DFT results

crystal & symmetry & case & method & remark & effective mass of electrons [mₑ] & experiment \\
\hline
Y3AlO6 & R3 & - & BLYP & - & 0.65 & - \\
rutile (TiO$_2$) & - & at 6 GPa & DFT-LDA & doubtful & 0.76 & TiO2 (anatase, I41/amd) at ambient pressure: electron mass 1 m_e (smallest effective mass, slightly oxygen-deficient) \\
trigonal MgAl$_2$SiO$_6$ & P$\bar{3}$m1 & +1.5% biaxial strain in the (0001) plane & r2SCAN meta-GGA & - & 0.46 & - \\
orthorhombic WMoTe$_4$ & Pmmn & +0.75% uniaxial strain along [001] & GGA-PBE & doubtful & 0.57 & - \\
ScInN2 & C2/m & +1% biaxial strain in the (001) plane & DFT-LDA & - & 0.46 & - \\
trigonal WMo$_3$Se$_2$Te$_6$ & P3m1 & - & vdW-DF-C09 & doubtful & 0.86 & - \\
monoclinic Y$_2$GaInN$_4$ & Cm & - & r2SCAN meta-GGA & - & 0.16 & - \\
rhombohedral MgCd$_2$Zn$_2$O$_5$ & R3m & - & GGA-PBE & - & 0.09 & - \\